Computed values

[HSE06] BrI2NbO [C2]: calculated minimum direct energy gap = 1.82 eV, calculated energy gap including spin-orbit interaction = 1.65 eV, calculated lowest direct energy gap with spin–orbit effects = 1.65 eV
[HSE06] Mn2O6PbSn [R3]: calculated minimum direct energy gap = 1.72 eV, calculated energy gap including spin-orbit interaction = 1.56 eV
[HSE06] I12PtTb7 [R-3] (remark: 4f levels left out): calculated minimum direct energy gap = 0.57 eV, calculated energy gap including spin-orbit interaction = 0.44 eV
[HSE06] PbBiF5 [P1]: calculated minimum direct energy gap = 5.83 eV, calculated energy gap including spin-orbit interaction = 4.83 eV, calculated lowest direct energy gap with spin–orbit effects = 5.06 eV
[HSE06] Cu2As2O7 [C2/m]: calculated minimum direct energy gap = 3.68 eV
[HSE06] ordered Ba0.25Ca0.75S [P4/mmm]: calculated minimum direct energy gap = 3.15 eV, calculated energy gap including spin-orbit interaction = 3.05 eV, calculated lowest direct energy gap with spin–orbit effects = 3.06 eV
[HSE06] CdRb2Te4U [P2/m]: calculated minimum direct energy gap = 1.60 eV
[HSE06] C12H12CoN8 [P21/c]: calculated minimum direct energy gap = 3.52 eV
[HSE06] Ag2S3Zr [C2/m]: calculated minimum direct energy gap = 1.72 eV, calculated energy gap including spin-orbit interaction = 1.68 eV
[HSE06] Ba6Mn2Na2O17Ta2 [P-3m1]: calculated minimum direct energy gap = 3.47 eV, calculated energy gap including spin-orbit interaction = 3.35 eV
[HSE06] Ag2Cl8Mg3 [C2/m]: calculated minimum direct energy gap = 4.62 eV, calculated energy gap including spin-orbit interaction = 4.58 eV
[HSE06] RbYbI3 [Pnma]: calculated minimum direct energy gap = 3.13 eV, calculated energy gap including spin-orbit interaction = 2.53 eV, calculated lowest direct energy gap with spin–orbit effects = 2.53 eV
[HSE06] BiMgTaO5 [Pbca]: calculated minimum direct energy gap = 4.45 eV, calculated energy gap including spin-orbit interaction = 3.98 eV, calculated lowest direct energy gap with spin–orbit effects = 4.09 eV
[HSE06] monocalcium phosphate [P-1]: calculated minimum direct energy gap = 7.84 eV, calculated energy gap including spin-orbit interaction = 7.72 eV
[r2SCAN+rVV10] FrHgSe3Tm [Cmcm] (remark: 4f levels left out): calculated minimum direct energy gap = 1.77 eV, calculated energy gap including spin-orbit interaction = 1.66 eV, calculated lowest direct energy gap with spin–orbit effects = 1.66 eV
[HSE06] La2NP [P2/c]: calculated minimum direct energy gap = 0.89 eV, calculated energy gap including spin-orbit interaction = 0.85 eV
[HSE06] Bi2Po5Sn2 [P-3m1]: calculated minimum direct energy gap = 0.08 eV, calculated energy gap including spin-orbit interaction = 0.00 eV
[HSE06] AsBePSn [I212121]: calculated minimum direct energy gap = 1.55 eV, calculated energy gap including spin-orbit interaction = 1.33 eV, calculated lowest direct energy gap with spin–orbit effects = 1.50 eV
[HSE06] C12H16F6N2O4V2 [P-1]: calculated minimum direct energy gap = 2.96 eV
[HSE06] AlCuP2Se6 [R3]: calculated minimum direct energy gap = 2.35 eV, calculated energy gap including spin-orbit interaction = 2.23 eV
[HSE06] B4ErW [Pbam] (remark: 4f levels left out): calculated minimum direct energy gap = 0.56 eV, calculated energy gap including spin-orbit interaction = 0.44 eV, calculated lowest direct energy gap with spin–orbit effects = 0.57 eV
[HSE06] Cl9Cs3Mg2Sn [P-3m1]: calculated minimum direct energy gap = 4.45 eV, calculated energy gap including spin-orbit interaction = 3.93 eV, calculated lowest direct energy gap with spin–orbit effects = 4.39 eV
[HSE06] Mn9Te8 [P1]: calculated minimum direct energy gap = 0.40 eV, calculated energy gap including spin-orbit interaction = 0.33 eV
[HSE06] BaMg2Se4Zn [Cmcm]: calculated minimum direct energy gap = 2.95 eV, calculated energy gap including spin-orbit interaction = 2.60 eV